Computed values

non-crystalline Ga-Zn oxide of metal composition Ga:Zn = 1:5, 78 O atoms, defect-free, quenched sample 3 by r2SCAN (remark: not checked against measurements; a learned potential made the glass) => standard deviation of per-atom O 1s binding-energy shifts in the initial-state approximation 0.37 eV, most negative O 1s core-level binding-energy shift from the average (initial-state approximation) -0.86 eV, largest positive deviation of the initial-state O 1s core-electron binding energy (CEBE) from its mean over the atoms 0.77 eV